Compound; Space group; System; Functional; Band gap by r2SCAN+U+V [eV]
VCrF5; C2/c, no. 15; element: V; r2SCAN+U+V (U and V by linear response); 4.68